{"compound": "Rb3HoY2Te6", "space_group": "C2/m", "method": "r2SCAN+rVV10 shifted to the HSE06 gap", "remark": "4f levels left out", "calculated absorption onset relative to the band gap [eV]": 0.97, "photon energy at which the direct absorption coefficient reaches 10 μm⁻¹ [eV]": 3.01, "direct contribution to the absorption coefficient at 589 nm [per μm]": 0.00, "theoretical maximum power conversion efficiency of a 0.5 μm thick solar cell from direct absorption [%]": 3.2}
{"compound": "C₆H₄Cl₂N₂NiS", "space_group": "Pmma", "method": "r2SCAN+rVV10", "N NQCC (absolute value) [MHz]": 2.43, "highest zero-field quadrupole resonance frequency of the N nuclei [MHz]": 2.30, "zz component of the S electric-field-gradient tensor in its principal axis system [×10²¹ V/m²]": 20.7, "S-site field-gradient asymmetry parameter": 0.23, "S NQCC (absolute value) [MHz]": 34.8, "highest zero-field quadrupole resonance frequency of the S nuclei [MHz]": 17.5}
{"compound": "Al₂CaLa₂Ni₄", "space_group": "C2/m", "method": "DFT (r2SCAN)", "bare conduction-electron plasma energy Ep [eV]": 3.26, "smallest principal Drude plasma energy ħω_p [eV]": 2.56, "lowest plasmon energy [eV]": 12.40, "Q_LSP (−ε′/ε″) at 633 nm": 0.10, "opaque-surface solar absorptance α_sol [%]": 41, "luminous transmittance T_lum for a 10 nm thin film [%]": 26}
{"compound": "Na5CuAs2", "space_group": "P63/mmc", "method": "DFT (r2SCAN)", "average electron effective mass [mₑ]": 0.21}
{"compound": "K4MnBr6", "space_group": "R-3c", "method": "r2SCAN+U+rVV10", "mean net atomic charge of K from Bader analysis [e]": 0.85, "mean net atomic charge of Mn from Bader analysis [e]": 1.35, "mean net atomic charge of Br from Bader analysis [e]": -0.79}
{"compound": "Mg₂SrZn₂", "space_group": "C2/m", "method": "DFT (r2SCAN)", "DOS(EF) [per eV per atom]": 0.61}
{"compound": "Rb6MgCl8", "space_group": "Fm-3m", "method": "r2SCAN+rVV10", "Mg–Cl nearest-neighbor distance [Å]": 2.57, "Rb–Cl nearest-neighbor distance [Å]": 3.21}
{"compound": "Co₂MnPt₈", "space_group": "C2/m", "method": "DFT (r2SCAN)", "volume dependence of the magnetic moment, ∂ln m/∂ln V": 0.38, "bulk modulus under hydrostatic loading [GPa]": 224}